DFT results

Hg2AsI (R3m); PET-OMAD-S (machine-learned potential); lowest Γ-point phonon frequency excluding acoustic modes (imaginary reported as negative): 21.18 cm⁻¹